Formula & Case & Method & Remark & Zr···O separation of the attacked centre and the leaving atom [Å] & d(Zr–O) between the attacked atom and the O from the molecule [Å] & Distance of the transferred hydrogen atom from the molecule's oxygen atom [Å] & Distance d(O–H) between the leaving and transferred atoms [Å] \\
\hline
amorphous phase of ZrO$_{2}$ & reaction Zr-O + H2O → Zr-OH + H-O of one molecule with one Zr-O bond, at one 1.96 Å bond picked for a low product, with the attacked Zr bonded to 6 O, and the leaving O to 2 Zr at an angle of 146° to the bond, with the molecule beside it, before it reacts & r2SCAN+rVV10 & a learned potential made the glass; other bonds change too & 2.12 & 2.34 & 1.00 & 2.43 \\
amorphous phase of Zr$_{2}$Al$_{2}$O$_{7}$ & reaction Zr-O + H2O → Zr-OH + H-O of one molecule with one Zr-O bond, product, from one representative scissile bond (2.06 Å) with the attacked Zr centre bound to 8 O and the leaving-group O bound to 3 Zr at 111° and 121° to the scissile bond & r2SCAN+rVV10 & a learned potential made the glass; other bonds change too; the attacked bond doesn't fully break & 2.12 & 2.16 & 3.35 & 0.98 \\
amorphous phase of ZrSiO$_{4}$ & reaction Zr-O + H2O → Zr-OH + H-O of one molecule with one Zr-O bond, at one 1.99 Å bond picked as typical, with the attacked Zr bonded to 8 O, and the leaving O to 1 Si and 1 Zr at an angle of 160° to the bond, at the transition state & r2SCAN+rVV10 & a learned potential made the glass; other bonds change too; the attacked bond doesn't fully break; a higher saddle may lie on the way & 2.30 & 2.14 & 2.03 & 0.98 \\